Simulation summary

Task: estimate the transition-state theory on rev-vdW-DF2//r2SCAN+rVV10 result for benzenethiol adsorbed on amorphous Si3N4 with 4.3 NH2 and 4.3 NH per nm² (1.16 nm² cell, gas at 10 Pa) (remark: not checked against measurements; one patch of a glass that a learned potential made; the slab has a lower form).
Answer: log10 of the equilibrium fractional coverage by the intact molecule, ignoring reactions (250 °C) -6.7